Simulation summary

Crystal	Symmetry	Method	ΔHf [eV/atom]
triclinic silver(II) sulphate (AgSO4)	P-1	DFT (r2SCAN)	-1.00